Simulation summary

Formula & Symmetry & Case & Theory & Result & experiment \\
\hline
scheelite-type VYO4 & - & +2% [001] uniaxial strain & r2SCAN & lowest optical phonon frequency at Γ (imaginary shown as negative) 147.7 cm^-1; ε∞ (isotropic average) 4.561; long-wavelength refractive index n∞ averaged over polarisation directions 2.136; birefringence (ne − no) -0.094 & unstrained VYO4 (I41/amd): size of the birefringence 0.2268 (single crystal, at 589 nm, positive uniaxial); unstrained VYO4 (tetragonal, I41/amd): refractive index 2.1 (single crystal, average index) \\
NbTa3Li4O12 & No. 229 & - & SevenNet-0 (machine-learned potential) & lowest optical phonon frequency at Γ (imaginary shown as negative) -256.3 cm^-1 & - \\
Pb2Sb2O4BrCl & No. 38 & +1.6% [001] uniaxial strain & r2SCAN & lowest optical phonon frequency at Γ (imaginary shown as negative) 56.02 cm^-1; ε∞ (isotropic average) 5.297; long-wavelength refractive index n∞ averaged over polarisation directions 2.301 & - \\
RuPbTeO6 & No. 149 & ε_biax = -1% in the (0001) plane & r2SCAN & lowest optical phonon frequency at Γ (imaginary shown as negative) 74.58 cm^-1 & - \\